Computed values

Mg2IrAl3 [P63/mmc], (10-10) surface, slab thickness = 4.5 Å
functional: r²SCAN+D3(BJ)-ATM
density of states within about 0.2 eV of the Fermi level: 0.544 states/eV per atom

V5Sn [Cmmm]
functional: r²SCAN+D3(BJ)
density of states within about 0.2 eV of the Fermi level: 0.843 states/eV per atom

HfZrS2Te2 [C2/m], sheet, 1 layer
functional: DFT-LDA
density of states within about 0.2 eV of the Fermi level: 0.146 states/eV per atom

MoNi2Si2 [P4/mbm]
functional: HSE06 hybrid DFT
density of states within about 0.2 eV of the Fermi level: 0.098 states/eV per atom